Simulation summary

Formula & Space group & System & Functional & Remark & Result \\
\hline
HfO$_{2}$ & No. 29 & nearest-neighbor Al$_\text{Hf}$–Y$_\text{Hf}$ pair, charge -1, spin 1/2, about C1 symmetry, nucleus: O with 2 Hf at 2.05 to 2.09 Å and 1 Y at 2.13 Å, 2.93 Å from the atom with the most spin & HSE06 & this charge is never the stable one; the electron may be partly the host's own & a$_{iso}$(¹⁷O) -3.53 MHz; anisotropic part b of the ¹⁷O hyperfine interaction (A∥ = a$_{iso}$ + 2b) -3.24 MHz; net spin within the atom's Voronoi cell 0.017 electrons; s-projected spin magnetization within the atom's PAW sphere 0.001 electrons; atomic p spin population ρ$_{p}$ (PAW sphere) 0.015 electrons \\
monoclinic ZrO$_{2}$ & No. 14 & nearest-neighbor N$_\text{O}$–N$_\text{O}$ pair, charge +1, spin 1/2, on the O site with 3 Zr at a mean 2.09 Å and the O site with 3 Zr at a mean 2.09 Å, about C1 symmetry, nucleus: O with 4 Zr at 2.16 to 2.28 Å, 5.09 Å from the atom with the most spin & DD-PBE0 on HSE06 geometries & - & a$_{iso}$(¹⁷O) -5.70 MHz; anisotropic part b of the ¹⁷O hyperfine interaction (A∥ = a$_{iso}$ + 2b) -1.16 MHz; ¹⁷O NQCC -0.87 MHz; net spin within the atom's Voronoi cell 0.007 electrons \\
sapphire (Al$_{2}$O$_{3}$) & - & nearest-neighbor C$_\text{Al}$–Ca$_\text{Al}$ pair, charge -3, spin 1/2, about C1 symmetry, nucleus: O with 1 C at 1.46 Å and 3 Al at 1.88 to 2.07 Å, 1.46 Å from the atom with the most spin & PBEsol on HSE06 geometries & - & a$_{iso}$(¹⁷O) -11.7 MHz; anisotropic part b of the ¹⁷O hyperfine interaction (A∥ = a$_{iso}$ + 2b) -9.05 MHz; ¹⁷O NQCC -5.94 MHz; net spin within the atom's Voronoi cell 0.054 electrons \\